Crystal	Space group	Case	Method	Remark	ΔEf [eV]
trigonal ordered GaSe0.5S0.5	P3m1, No. 156	neutral Se vacancy defect (Vac_Se) (site 1 of 2), 32-site supercell, all Δμ = 0 relative to the elemental phases	PBE+D4	doubtful: it includes the strain energy of another functional's geometry	2.75
sinoite (N2OSi2)	-	neutral O vacancy defect (Vac_O), 30-site supercell, all Δμ = 0 relative to the elemental phases	PBE+D3	doubtful: it includes the strain energy of another functional's geometry	5.67
orthorhombic ordered Al2Ge0.5Si0.5S5	Pmn2_1, No. 31	neutral S vacancy defect (Vac_S) (site 5 of 8), 32-site supercell, all Δμ = 0 relative to the elemental phases	PBE	-	2.87
tetragonal Ba2O6SnTa	P4/mmm, No. 123	neutral Ba vacancy defect (Vac_Ba) (site 2 of 3), 40-site supercell, all Δμ = 0 relative to the elemental phases	r2SCAN+rVV10+SOC	doubtful: it includes the strain energy of another functional's geometry	2.60
cubic ordered Hf0.75Zr0.25N	Pm-3m, No. 221	neutral Hf vacancy defect (Vac_Hf), 32-site supercell, all Δμ = 0 relative to the elemental phases	PBEsol	doubtful	2.64
Ge2SbAsTe5	P3m1	neutral Te vacancy (next to 3 Sb), 36-atom cell, from the pure elements	LDA	doubtful: it includes the strain energy of another functional's geometry	1.68
cubic Ga2RhRu	Fm-3m, No. 225	neutral Rh vacancy defect (Vac_Rh), 32-site supercell, all Δμ = 0 relative to the elemental phases	MACE-MPA-0 (machine-learned potential)	-	1.71
trigonal Ga2InO6Sc	P-3m1, No. 164	neutral Ga vacancy defect (Vac_Ga), 30-site supercell, all Δμ = 0 relative to the elemental phases	PBEsol	-	9.55
cubic perovskite BaMoO3	Pm-3m, No. 221	neutral O vacancy defect (Vac_O), 40-site supercell, all Δμ = 0 relative to the elemental phases	r2SCAN	doubtful: the cell's symmetry or starting geometry may have kept it from a lower structure	6.15
hexagonal Hg3Li	P6_3/mmc, No. 194	neutral Hg vacancy defect (Vac_Hg), 24-site supercell, μ_Li at the Li-rich limit	PET-MAD-S 1.6 (machine-learned potential)	-	0.01
ScInO3	R3c	neutral Cu interstitial, 40-atom cell, from the pure elements	AM05	doubtful: it includes the strain energy of another functional's geometry	3.91
SrMg4Ti	P-6m2	neutral Mg-on-Ti antisite, 36-atom cell, from the pure elements	PET-OMat-S (machine-learned potential)	-	-0.91
monoclinic Fe3Ni2	C2/m, No. 12	neutral Fe vacancy defect (Vac_Fe) (next to 8 Fe and 4 Ni), 30-site supercell, μ_Ni at the Ni-rich limit	PBE	-	1.68
Sb2S3	C2/m	neutral S vacancy (2-fold site), 30-atom cell, Sb-rich	PBE+D3(BJ)	-	1.10
Hf3TiC2N2	P4mm	neutral C-on-N antisite (next to 5 Hf and 1 Ti), 32-atom cell, from the pure elements	PBEsol	doubtful: it includes the strain energy of another functional's geometry	2.17
Si4C3Ge	Amm2	neutral Ge-on-Si antisite (next to 2 C), 32-atom cell, from the pure elements	PBE	-	1.04